{"compound": "tetragonal ZrHfSi2O8", "space_group": "I-4m2", "system": "biaxially strained by +1.5% in the (001) plane", "method": "LDA", "lowest optical phonon at the zone centre (negative if imaginary) [cm⁻¹]": 145.4}
{"compound": "CuAu-ordered Ga2SbAs", "space_group": "P-4m2", "system": "biaxially strained by +2.25% in the (100) plane", "method": "r²SCAN", "lowest optical phonon at the zone centre (negative if imaginary) [cm⁻¹]": 69.97}
{"compound": "Ba2ZrSnO6", "space_group": "Fm-3m", "method": "GGA-PBE", "lowest optical phonon at the zone centre (negative if imaginary) [cm⁻¹]": 68.11, "mean electronic relative permittivity": 4.633, "long-wavelength refractive index (mean over directions)": 2.152, "birefringence (extraordinary less ordinary index)": 0.000}
{"compound": "Y6ScGaN8", "space_group": "P2/m", "method": "PET-MAD-S 1.6 (machine-learned potential)", "lowest optical phonon at the zone centre (negative if imaginary) [cm⁻¹]": -79.24}
{"compound": "NiAuSn6Bi2", "space_group": "P2", "method": "PET-OMat-S (machine-learned potential)", "lowest optical phonon at the zone centre (negative if imaginary) [cm⁻¹]": 36.83}
{"compound": "cubic Ba3NAs", "space_group": "Pm-3m", "system": "+0.5% [111] uniaxial strain", "method": "r²SCAN", "lowest optical phonon at the zone centre (negative if imaginary) [cm⁻¹]": -190.5}
{"compound": "orthorhombic intermetallic TiNbAl2", "space_group": "Pmmm", "method": "PET-OMat-S (machine-learned potential)", "lowest optical phonon at the zone centre (negative if imaginary) [cm⁻¹]": 101.1}
{"compound": "cubic yttrium boride (YB6)", "space_group": "Pm-3m", "method": "GGA-PBEsol", "lowest optical phonon at the zone centre (negative if imaginary) [cm⁻¹]": 105.9}
{"compound": "orthorhombic TiSiO4", "space_group": "Cmmm", "system": "+2.4% [100] uniaxial strain", "method": "GGA-PBE", "lowest optical phonon at the zone centre (negative if imaginary) [cm⁻¹]": -134.8}
{"compound": "4H-SiC", "system": "+0.8% [1-100] uniaxial strain", "method": "Vashishta (force field)", "lowest optical phonon at the zone centre (negative if imaginary) [cm⁻¹]": 181.7}
{"compound": "zinc-blende InP", "space_group": "F-43m", "system": "-2.25% uniaxial strain along [110]", "method": "Vashishta (force field)", "lowest optical phonon at the zone centre (negative if imaginary) [cm⁻¹]": 324.3}
{"compound": "Pb2HfSnO6", "space_group": "P4/mmm", "method": "GGA-PBEsol", "lowest optical phonon at the zone centre (negative if imaginary) [cm⁻¹]": -113.0}
{"compound": "1T-TiSe2", "space_group": "P-3m1", "system": "biaxially strained by -2.4% in the (0001) plane", "method": "LDA", "lowest optical phonon at the zone centre (negative if imaginary) [cm⁻¹]": 144.6}
{"compound": "cubic RuHfLaKO6", "space_group": "F-43m", "method": "MACE-MPA-0 (machine-learned potential)", "lowest optical phonon at the zone centre (negative if imaginary) [cm⁻¹]": -176.4}
{"compound": "trigonal cadmium zinc oxide (CdZnO2)", "space_group": "P3m1", "method": "BLYP", "lowest optical phonon at the zone centre (negative if imaginary) [cm⁻¹]": 60.22}
{"compound": "hexagonal K4GeCS6", "space_group": "P-62m", "method": "r²SCAN", "lowest optical phonon at the zone centre (negative if imaginary) [cm⁻¹]": 20.75, "mean electronic relative permittivity": 3.254, "long-wavelength refractive index (mean over directions)": 1.804}